NbRuGe [P-6m2] by PET-OMAD-S (machine-learned potential) → lowest q = 0 optical phonon frequency ν_opt (minus sign if imaginary) 84.82 1/cm
MgHg4SSeTe3 [Cm] by GGA-PBEsol → lowest q = 0 optical phonon frequency ν_opt (minus sign if imaginary) 18.01 1/cm
NbAg2 [P6/mmm], at 12 GPa by r²SCAN → lowest q = 0 optical phonon frequency ν_opt (minus sign if imaginary) 60.85 1/cm
C2HgN2 [I-42d] by rVV10 → lowest q = 0 optical phonon frequency ν_opt (minus sign if imaginary) 11.91 1/cm
dimagnesium tricarbide [C2/m], +3% equibiaxial strain in (100) by PET-MAD-S 1.6 (machine-learned potential) → lowest q = 0 optical phonon frequency ν_opt (minus sign if imaginary) 200.5 1/cm
Li2SrGeSe2S2 [Fmm2] by PET-OMAD-S (machine-learned potential) → lowest q = 0 optical phonon frequency ν_opt (minus sign if imaginary) 76.82 1/cm
Ba2RuZnO6 [Fm-3m], +2% [111] uniaxial strain by GGA-PBEsol (remark: not the ground state) → lowest q = 0 optical phonon frequency ν_opt (minus sign if imaginary) 105.4 1/cm
wurtzite GaSb [P63mc] by GGA-PBEsol → lowest q = 0 optical phonon frequency ν_opt (minus sign if imaginary) 36.83 1/cm, direction-averaged lattice contribution to the thermal conductivity at 300 K 24.30 W/(m K), lattice contribution to the thermal conductivity normal to the c axis at 300 K 24.63 W/(m K), directionally averaged lattice thermal conductivity at 300 K without isotope scattering 24.83 W/(m K) [expt.: GaSb (cubic, F-43m): thermal conductivity 0.33 W/(cm K) (300 K); GaSb (zincblende, F-43m): thermal conductivity 33 W/(m K) (298 K)]
Ga3Al2N4P [R3m] by GGA-PBEsol → lowest q = 0 optical phonon frequency ν_opt (minus sign if imaginary) 63.78 1/cm
TiCuGaAl [Pmmm] by GGA-PBEsol → lowest q = 0 optical phonon frequency ν_opt (minus sign if imaginary) 136.9 1/cm, electron-phonon coupling strength λ 0.192, electron mean free path (EMFP) at 300 K 12.47 nm
ScCu2Al [Fm-3m] by GGA-PBEsol → lowest q = 0 optical phonon frequency ν_opt (minus sign if imaginary) 119.7 1/cm, electron-phonon coupling strength λ 0.305, electron mean free path (EMFP) at 300 K 9.540 nm
YHfGe [P4/nmm] by PET-OMAD-S (machine-learned potential) → lowest q = 0 optical phonon frequency ν_opt (minus sign if imaginary) 104.3 1/cm
Cs2AgIrCl6 [P-3m1] by PET-OMat-S (machine-learned potential) → lowest q = 0 optical phonon frequency ν_opt (minus sign if imaginary) 32.51 1/cm
WNi2 [Immm], +1% biaxial strain in the (001) plane by SevenNet-0 (machine-learned potential) → lowest q = 0 optical phonon frequency ν_opt (minus sign if imaginary) 135.5 1/cm
CdInAlTe4 [I-4], in the ZnInAlTe4 lattice by HSE → lowest q = 0 optical phonon frequency ν_opt (minus sign if imaginary) 50.90 1/cm
MnPd2Cu [Fm-3m] by GGA-PBEsol → lowest q = 0 optical phonon frequency ν_opt (minus sign if imaginary) 159.1 1/cm
Zr3PdZn2 [P4/mmm] by r²SCAN → lowest q = 0 optical phonon frequency ν_opt (minus sign if imaginary) 82.01 1/cm
LiSrP [P-6m2], (11-20) in-plane biaxial strain of +2.4%, no out-of-plane cell relaxation by AM05 → lowest q = 0 optical phonon frequency ν_opt (minus sign if imaginary) 107.8 1/cm
Sr2CaPbTe4 [P2/m], uniaxial [001] strain of +1.5%, laterally clamped by BEEF-vdW → lowest q = 0 optical phonon frequency ν_opt (minus sign if imaginary) 36.70 1/cm
vanadium(II) oxide [P4/nmm], applied [100]–[001] shear of +2.25% by HSE → lowest q = 0 optical phonon frequency ν_opt (minus sign if imaginary) 101.0 1/cm
CaAgGa3 [I-4m2] by GGA-PBEsol → lowest q = 0 optical phonon frequency ν_opt (minus sign if imaginary) 57.46 1/cm, basal-plane resistivity due to electron-phonon scattering at 300 K 17.11 μΩ cm, c-axis electron-phonon resistivity at 300 K 14.93 μΩ cm, electron-phonon coupling strength λ 0.478, electron mean free path (EMFP) at 300 K 8.533 nm
Cd3Hg2Se5 [R3m], (10-10) in-plane biaxial strain of +1%, no out-of-plane cell relaxation by Stillinger-Weber (force field) → lowest q = 0 optical phonon frequency ν_opt (minus sign if imaginary) 31.27 1/cm
vanadium monophosphide [I41md], in the WP lattice by PET-OMat-S (machine-learned potential) → lowest q = 0 optical phonon frequency ν_opt (minus sign if imaginary) 191.4 1/cm
quartz (silicon dioxide) [P3221] by rigid-ion Morse (force field) → lowest q = 0 optical phonon frequency ν_opt (minus sign if imaginary) 166.1 1/cm